First-principles data

barium indium titanium fluoride (BaIn₂TiF₈) [P2/m, No. 10] by HSE06 => calculated E_gap 2.4 eV
La3Ni2Si3 [Cmcm] by r2SCAN => atomic volume 22 Å³ per atom